a-InGaZnO4 cooled at a rate of 3 × 10¹² K/s, Zn atom (bonded to 4 O; 2.44 Å from the defect) at interstitial H (charge +1; as a hydroxyl; nearest metals Zn at 2.4 Å, Zn at 2.4 Å, In at 2.6 Å, Zn at 2.7 Å and In at 2.9 Å) by LAK on r2SCAN geometries (remark: such values missed their lab check; a learned potential made the glass) → C_Q (e²qQ/h) of ⁶⁷Zn -17.0 MHz